Calculated properties

At the r2SCAN level, diffusion of aluminum-site silicon via aluminum vacancies in B3 aluminum arsenide (path: the lowest for long-range travel, charge -2) (remark: not checked against measurements) shows a migration barrier Em of 2.35 eV, a migration volume (positive if pressure raises the barrier) of -1.8 Å³, a strain derivative of the migration barrier for biaxial strain in the (001) plane (tensile positive), minimum over orientations of -41 meV/%, a biaxial strain sensitivity of the activation energy for migration, (001) plane, tension positive, signed maximum over orientations of 109 meV/%, a minimum strain derivative of the migration barrier over orientations, uniaxial stress along [110] (tensile strain positive) of -24 meV/% and a (∂Em/∂ε)_max over orientations, uniaxial stress along [110], tension positive of 58 meV/%.
According to RPBE, Al self-interstitial diffusion along a grain boundary in CsCl-type RuAl (Σ3 symmetric tilt, plane (111), axis [11̄0]) (remark: not checked against measurements; the defect's lowest form includes an antisite, and might come apart) has an Em along [11̄0] of 1.61 eV and an Em along [112̄] of 1.61 eV.